First-principles data

With diffusion Monte Carlo on cohesion (with LDA's fixed nodes, against r²SCAN), we obtain for Sr2Mg2P3 (strontium magnesium phosphide) (C2/m) a change in cohesive energy on going from DFT to diffusion QMC of -0.07 eV per atom.
With diffusion Monte Carlo on cohesion (with LDA's fixed nodes, against r²SCAN), we obtain for Cs2O (cesium oxide) (Fm-3m) a change in cohesive energy on going from DFT to diffusion QMC of 0.05 eV per atom.
Calculations on Ca3Al3N5 (P-1) with diffusion Monte Carlo on cohesion (with LDA's fixed nodes, against r²SCAN) yield a change in cohesive energy on going from DFT to diffusion QMC of -0.06 eV per atom.
Calculations on Ba(H2Se)(SeH)2 (Pmc2_1) with diffusion Monte Carlo on cohesion (with LDA's fixed nodes, against r²SCAN+rVV10) yield a change in cohesive energy on going from DFT to diffusion QMC of -0.05 eV per atom.
Calculations on Ba(OH)Br (Pnma) with diffusion Monte Carlo on cohesion (with LDA's fixed nodes, against r²SCAN) yield a change in cohesive energy on going from DFT to diffusion QMC of 0.00 eV per atom.
With diffusion Monte Carlo on cohesion (with LDA's fixed nodes, against r²SCAN), we obtain for Li2Ca4Si4O13 (P-1) a change in cohesive energy on going from DFT to diffusion QMC of -0.01 eV per atom.
Calculations on Mg2NF (I41/amd) with diffusion Monte Carlo on cohesion (with LDA's fixed nodes, against r²SCAN) yield a change in cohesive energy on going from DFT to diffusion QMC of -0.09 eV per atom.
Calculations on glaserite K3Na(SO4)2 with diffusion Monte Carlo on cohesion (with LDA's fixed nodes, against r²SCAN) yield a change in cohesive energy on going from DFT to diffusion QMC of -0.06 eV per atom.
With diffusion Monte Carlo on cohesion (with LDA's fixed nodes, against r²SCAN+rVV10), we obtain for Ba2MgP2 (barium magnesium phosphide) (Cmc2_1) a change in cohesive energy on going from DFT to diffusion QMC of -0.32 eV per atom.
Calculations on Ca2P2S6 (P2_1/c) with diffusion Monte Carlo on cohesion (with LDA's fixed nodes, against r²SCAN+rVV10) yield a change in cohesive energy on going from DFT to diffusion QMC of -0.26 eV per atom.
Calculations on Li4Ca3Si2N6 (C2/m) with diffusion Monte Carlo on cohesion (with LDA's fixed nodes, against r²SCAN) yield a change in cohesive energy on going from DFT to diffusion QMC of -0.01 eV per atom.
With diffusion Monte Carlo on cohesion (with LDA's fixed nodes, against r²SCAN), we obtain for SbB3O6 (C2) a change in cohesive energy on going from DFT to diffusion QMC of -0.02 eV per atom.
Calculations on Sr3As14 (P21/c) with diffusion Monte Carlo on cohesion (with LDA's fixed nodes, against r²SCAN) yield a change in cohesive energy on going from DFT to diffusion QMC of -0.08 eV per atom.
Calculations on Mg5Te4Se (I4/mmm) with diffusion Monte Carlo on cohesion (with LDA's fixed nodes, against r²SCAN) yield a change in cohesive energy on going from DFT to diffusion QMC of 0.02 eV per atom.
Calculations on Sr4As2O (I4/mmm) with diffusion Monte Carlo on cohesion (with LDA's fixed nodes, against r²SCAN) yield a change in cohesive energy on going from DFT to diffusion QMC of -0.09 eV per atom.
With diffusion Monte Carlo on cohesion (with LDA's fixed nodes, against r²SCAN), we obtain for CaAl2As2O7 (R32) a change in cohesive energy on going from DFT to diffusion QMC of -0.04 eV per atom.